Compound, Symmetry, Theory, Average DOS within approximately ±0.4 eV of the Fermi level [states/eV per atom], ΔE_mix vs. Pm Hf2CoNiSi4 and Pm Hf2CoNiGe4 [meV atom⁻¹]
Hf2CoNiSi2Ge2, Pm, DFT (PBEsol), 0.409, 12.34